NaScHfO₄ in Pmc2₁, #26 was studied in r2SCAN, where its self-trapping energy E_ST of a hole equals 0.68 eV and its self-trapped hole level depth equals 2.04 eV.
Within r2SCAN, orthorhombic CaZrO3 in Pnma is found to have a self-trapping energy E_ST of a hole of 0.70 eV and a self-trapped hole level depth of 1.92 eV.
ordered Sr₀.₅Ca₀.₅O in R-3m, #166 was studied in r²SCAN+rVV10, where its self-trapping energy E_ST of a hole equals 0.30 eV and its self-trapped hole level depth equals 1.09 eV.
Within r2SCAN, SiB₂O₅ in C2, #5 is found to have a self-trapping energy E_ST of a hole of 0.86 eV and a self-trapped hole level depth of 2.25 eV.
Within r2SCAN, α-Sr₂P₂O₇ is found to have a self-trapping energy E_ST of a hole of 0.88 eV and a self-trapped hole level depth of 2.37 eV.
BaBr2·H2O in P21/m was studied in r2SCAN, where its self-trapping energy E_ST of a hole equals 0.80 eV and its self-trapped hole level depth equals 2.31 eV.
PON in P32 was studied in r2SCAN, where its self-trapping energy E_ST of a hole equals 0.57 eV and its self-trapped hole level depth equals 1.58 eV.
Within r2SCAN, BaSr(CO₃)₂ in P2₁/m, #11 is found to have a self-trapping energy E_ST of a hole of 0.86 eV and a self-trapped hole level depth of 2.04 eV.